Calculations on CsRbCuF4 (Cmcm) with r²SCAN+U yield a Rb quadrupolar coupling magnitude of 3.03 MHz, a maximum rubidium nuclear quadrupole resonance (NQR) frequency of 1.51 MHz, a Vzz(Cu) of 26.2 ×10²¹ V/m², an asymmetry parameter η of the Cu EFG tensor of 0.00, a Cu quadrupolar coupling magnitude of 139 MHz and a maximum copper nuclear quadrupole resonance (NQR) frequency of 69.7 MHz.

With r²SCAN+rVV10, we obtain for La6Sb5As (C2/m) an average Bader volume per La atom of 24.3 Å3, an average Bader volume per Sb atom of 44.5 Å3 and an average Bader volume per As atom of 38.6 Å3.